Computed values

Calculations on Sr16Al8Ta3Nb5O48 (space group P4/mmm) with HSE06 yield an average volume per atom of 12 A^3/atom.